DFT results

According to r2SCAN+rVV10, triclinic CdGa$_2$Se$_3$S (P1, #1) has a formation energy per atom of -0.76 eV/atom.
At the r2SCAN+rVV10 level, InS (C2/m) shows a modulus of the sulfur nuclear quadrupole coupling e²Qq/h of 5.25 MHz and a S NQR frequency ν$_{NQR}$ (highest line) of 2.69 MHz.
At the r2SCAN+U level, Sr3NiIr2O9 (P-3m1) shows an elastic constant C$_{11}$ of 268 GPa, an elastic constant C$_{12}$ of 114 GPa, an elastic constant C$_{13}$ of 120 GPa, an elastic constant C$_{33}$ of 268 GPa, an elastic constant C$_{44}$ of 82.7 GPa and an elastic constant C$_{14}$ of -6.9 GPa.
According to r2SCAN, monoclinic Sr$_2$Ca$_3$Ag$_2$ (C2/m, #12) has an elastic constant C$_{46}$ of 0.3 GPa.
According to r2SCAN, tetragonal SrCoN (P4$_2$/mmc, #131) has an ε$_1$ at 633 nm of 16 and an ε″(633 nm) of 11.
According to r2SCAN, tetragonal Zr$_4$CuSb$_7$ (P4bm, #100) has a formation energy per atom of -0.62 eV/atom.
At the r2SCAN+U level, Sr2U2O7 (Imma) shows an atomic volume of 16.1 Å³/atom.
At the r2SCAN level, monoclinic Cs$_2$NaFe(CN)$_6$ (P2$_1$/c, #14) shows a net magnetic moment μ of 0.06 μ_B/atom.
At the r2SCAN+U level, triclinic CoFeV$_4$O$_{12}$ (P1, #1) shows a shear modulus μ of 28.2 GPa, an E of 73.6 GPa, a Poisson's ratio σ of 0.31, a density of 3.49 g cm⁻³, a B of 62.3 GPa and a universal elastic anisotropy index of 0.21.
At the r2SCAN level, monoclinic LaMg$_3$Sn$_2$ (C2/m, #12) shows a ħω_p (intraband, unscreened) of 2.79 eV, a minimum unscreened ħω_p over polarizations of 2.30 eV, an energy of the lowest-lying plasmon of 12.22 eV, a percentage of solar radiation absorbed by an opaque slab of 43 %, a visible transmittance T$_{vis}$ at a film thickness of 10 nm of 18 % and a hyperbolic bandwidth of 0.00 eV.
According to r2SCAN, RbAcGeO4 (P21/m) has a formation energy per atom of -2.55 eV/atom.
At the r2SCAN level, tetragonal HfNb$_2$Mo (P4/mmm, #123) shows a DOS at the Fermi level of 1.19 per eV per atom.
At the r2SCAN+rVV10 level, C3H9F5OSiTe (P21/c) shows a calculated electronic band gap of 3.25 eV.
According to r2SCAN, Er4Os7Ge6 (Im-3m) (remark: metallic, and in good metals electrons carry most of the heat) has a Wiedemann–Franz electronic thermal conductivity at room temperature of 6.7 W/(m K), a B/G of 1.95, a longitudinal elastic wave velocity (v$_l$) of 4.72 km s⁻¹, a shear sound velocity of 2.61 km s⁻¹, a Debye velocity of 2.90 km s⁻¹, a Debye temperature θ$_D$ of 338 K and a theoretical minimum κ$_L$ of 0.84 W/(m K).
According to r2SCAN, hexagonal HfZnGa (P$\bar{6}$m2, #187) has an intraband plasma frequency of 4.38 eV, a root-mean-square Fermi velocity of 6.01 ×10⁵ m/s, an electrical resistivity times electron MFP of 16.6 ×10⁻¹⁶ Ω m², an ω$_p$,min of 3.46 eV, an ω$_p$,max of 5.80 eV and a ρ$_{0λ}$ along the best axis of 10.5 ×10⁻¹⁶ Ω m².
At the r2SCAN+rVV10 level, Bi3GeS6 (Cmc21) shows an elastic constant C$_{44}$ of 10.9 GPa, an elastic constant C$_{55}$ of 15.0 GPa and an elastic constant C$_{66}$ of 16.0 GPa.